First-principles data

C15H10BrClO3S [P-1] by r²SCAN+SOC -> valence-band spin splitting 0.00 meV, linear-in-k valence-band spin-splitting parameter 0.00 eV Å, spin splitting of the conduction band 0.00 meV, linear spin-splitting coefficient of the conduction band 0.00 eV Å
Y4BiAs2Se [P2/m] by r²SCAN+rVV10 -> second-order elastic constant C46 20.5 GPa
LaMgZn2 [Fm-3m] by DFT-r2SCAN -> average Bader charge of La 1.18 e, average Bader charge of Mg 1.41 e, average Bader charge of Zn -1.30 e
Cu4Ag3Au2 [C2/m] by DFT-r2SCAN -> ωp 7.78 eV, √⟨v_F²⟩ 11.2 ×10⁵ m/s, ρ·λ 9.40 ×10⁻¹⁶ Ω m², minimum plasma frequency 7.34 eV, ωp,max 8.20 eV, resistivity scaling figure of merit ρλ for the best axis 8.69 ×10⁻¹⁶ Ω m²
Dy2Pd2In [P4/mbm] by DFT-r2SCAN -> Re(ε) at 633 nm -2.1, imaginary relative permittivity (2nk) at 633 nm 14
V3CrC [C2/m] by DFT-r2SCAN -> 3d-projected local density of states at the Fermi level per eV per vanadium atom 0.44, 3d-projected local density of states at the Fermi level per eV per chromium atom 0.26, 2p-projected local density of states at the Fermi level per eV per carbon atom 0.047
CaAgGa2Al [I-4m2] by DFT-r2SCAN -> position of the reflectivity dip 730 nm, R at the reflectance dip 42 %
Mg2Ir5GaB2 [P4/mbm] by DFT-r2SCAN -> position of the reflectivity dip 740 nm, R at the reflectance dip 42 %